Simulation summary

## titanium tin oxide (TiSn₂O₆) in P4₂/mnm, No. 136, (110) surface plane, outermost layer 3 O, subsurface Ti₂Sn₄O₆, from the bulk band edges
HSE06 hybrid DFT results
ionisation energy: 8.73 eV

## gallium aluminum phosphide (GaAl₃P₄) in P4̄3m, No. 215, Alᵢ diffusion, ion charge: 3, path: the easiest
HSE06 on a learned potential's paths results
E_m: 1.38 eV